hexagonal AlCV2 in P6_3/mmc, #194, substitutional Ag impurity at the vanadium site
functional: r2SCAN
atomic magnetic moment of silver: 0 Bohr magnetons
V_rel: 6.9 Å3
closest Ag-C contact: 2.35 Å
closest Ag-Al contact: 2.53 Å
closest Ag-V contact: 2.92 Å